Simulation summary

According to RPBE//r²SCAN+rVV10, the reaction Al(C2H5)2* + F* → Al vacancy + AlF(C2H5)2(g) at a top Al atom (originally bonded to 3 O and 3 F) on fluorinated α-Al2O3 (0001) surface with an F coverage of 15.3 nm⁻² (surface area of 1.37 nm² per cell) (remark: not checked against measurements) has a desorption energy of the etch product of -1.13 eV.

At the ωB97M-V//r²SCAN+rVV10 level, BCl3 adsorbed on α-cristobalite SiO2(101) with 4.9 single silanols per nm² (coverage 0.61 per nm², intact) (remark: the same calculation in r2SCAN+rVV10 missed its lab check) shows an adsorption energy (negative if bound) of -0.71 eV.

At the DD-r²SCAN + one-dimensional multiphonon theory with HSE06 coupling level, a Rh atom occupying a Ga lattice site in InGaZnO4 (IGZO) in P2/m (cation-ordered structure, total magnetic moment 2 μB for q = 0 and 1 μB for q = -1) (remark: other routes probably dominate; such values missed their lab check badly, and real capture can be far faster) shows a direct multiphonon capture cross-section at 300 K (electron capture at charge 0) of 5.6e-18 cm².

At the hybrid DFT (HSE06) level, Al_Te defect in a free-standing 2H-MoTe2 monolayer (remark: a lower bound, as the guest's own compounds aren't counted; not checked against measurements) shows a formation energy when neutral (Mo-rich, with Al from fcc Al) of 1.74 eV and a formation energy when neutral (Te-rich, with Al from fcc Al) of 2.24 eV.

According to r²SCAN+rVV10, a C atom (in C8H12Pt; bonded to H, 2 C and Pt) of reacted Pt(MeCp)Me3 (split into C8H12Pt (on Al and Ru), CH3 (on Al and Ru) and H (on Ru)) on pristine RuAl(110) (surface coverage 1.00 nm⁻²) (remark: other products may be lower) has a bond length C-H of 1.09 Å, a shortest bond length C-C of 1.44 Å, a longest bond length C-C of 1.47 Å, a bond length C-Pt of 2.13 Å and a height above the adsorbate-free surface's top heavy atom of 3.4 Å.

According to optB88-vdW//rev-vdW-DF2, the surface reaction Al(CH3)3(a) → Al(CH3)2(a) + CH3(a) on Al-terminated θ-CuAl2(001) in the presence of preadsorbed Cu (21.9 atoms nm⁻²) (in-plane cell area 1.46 nm²) (remark: the same calculation in rev-vdW-DF2 missed its lab check on clean surfaces' barriers; the layer has a lower arrangement that the search missed; the barrier may be too high, as the path starts above the reactants' lowest state; the surface itself rearranges; counts from the reactant's rearranged layer; the top may be too high, as its layer is in a higher form than the reactant's; the layer is metastable; the top lies below the separated reactants or products) has an energy of the transition state relative to the gas-phase reactant of -0.95 eV and an energy of the transition state less that on the clean surface, both relative to the gas of -0.16 eV.

At the harmonic transition-state theory on r²SCAN+rVV10//rev-vdW-DF2 level, the Ir(CH2CHCH2)(CO)3 + O → Ir(CH2CHCH)(CO)3 + OH reaction with all species adsorbed on Ir(111) (remark: the same calculation in rev-vdW-DF2 missed its lab check on barriers) shows a log10 of the backward rate constant in s⁻¹ (300 °C, per site at unit coverages) of 2.7.

According to DD-PBE0 on HSE06 geometries, a Ge atom occupying a Si lattice site paired with an O atom occupying a N lattice site in beta-silicon nitride in P63/m (charge 0, spin 1/2, on the N site with 3 Si at a mean 1.73 Å, about Cs symmetry, nucleus: O with 2 Si at 1.64 Å, part of the defect, 3.21 Å from the atom with the most spin) (remark: this charge is never the stable one) has an isotropic ¹⁷O hyperfine coupling a of 0.33 MHz, an axial ¹⁷O hyperfine coupling b (A∥ = a + 2b) of -0.13 MHz, a quadrupole coupling eQVzz/h of ¹⁷O of -5.65 MHz and a net spin on the atom (in its Voronoi cell) of 0.000 electrons.

At the r²SCAN ΔSCF on HSE06 geometries level, a C atom (bonded to 1 C at 1.37 Å and 2 Si at 1.79 to 1.80 Å; bonded to the added C; 3.3 Å into the 4H-SiC from the interface at the Si face (0001) of 4H-SiC) at interstitial C (charge 0; spin moment 2 μB; 4.2 Å into the 4H-SiC from the interface at the Si face (0001) of 4H-SiC) in a stack of SiO2 on polar 4H-SiC surfaces (remark: atoms' shifts narrowly missed their lab check; one small model of the interface; the mean of any spin-split line) shows a core-level C 1s binding-energy shift (relative to the same atom without the defect) of -0.38 eV.

At the r²SCAN on r²SCAN+rVV10 geometries level, an Al atom (bonded to 3 C, and to O of the surface) of intact adsorbed AlEt3 on 0.5 ML O(3-fold hollow)/Mo(110)-(2×1) (surface coverage 0.89 nm⁻²) (remark: at best metastable, as a reacted form is lower) shows a Bader charge of Al (ground state) of 2.31 e, a Bader charge of Al (with the core hole, counting its charge) of 2.35 e and an adsorbate's gain of Bader electrons with the core hole (which overstates the charge transfer) of 0.56.

According to transition-state theory on rev-vdW-DF2//r²SCAN+rVV10, the reaction MeSH → SMe* + H* (by S-H scission; MeSH = methanethiol) on bare tungsten(110) (in-plane cell area 1.13 nm², pressure of the gas 10 Pa) (remark: this method missed its lab check on sticking probabilities; an upper limit; no saddle was found) has a log10 of the reaction probability per collision (250 °C) of 0.0.

According to DFT (r2SCAN), ZrCu5 in F-43m (crystal structure from r2SCAN) has a mean Fermi velocity of 3.93 ×10⁵ m/s.

At the r²SCAN on PBEsol geometries level, randomly distributed substitutional Al on Ru sites in Ru (ruthenium) in P63/mmc (defect-to-lattice-site ratio 3.1:100) shows a density of states at the Fermi level of 0.78 states/(eV atom).

At the harmonic transition-state theory on optB88-vdW//rev-vdW-DF2 level, the reaction SiH2F* → SiHF* + H* on Si-terminated hexagonal MoSi2(10-11) (remark: the same calculation in rev-vdW-DF2 missed its lab check on barriers) shows a log10 of the backward rate constant in s⁻¹ (300 °C, per site at unit coverages) of 7.0.

According to DFT (PBEsol), perovskite SrTiO3 with 1 La for Sr and 1 Al for Ti in 4 formula units (lowest arrangement found, (001) film clamped to the lattice of SrVO3, space group P2, pseudocubic axes a ≤ b) (remark: the same calculation in PBEsol on the r2SCAN+rVV10 structure missed its lab check; for one orientation of the dopants) has an optical permittivity along a of 5.65, an optical permittivity along b of 5.78 and an optical permittivity along c of 5.69.

According to PBE0-D3(BJ), gaseous SF5 has a dipole moment of 0.26 D, a HOMO energy of -8.92 eV, a theoretical HOMO-LUMO gap of 4.47 eV, a zero-point energy of 40.4 kJ/mol, a standard entropy at 298 K of 309 J/(mol K) and a harmonic wavenumber of the strongest infrared band of 828 cm-1.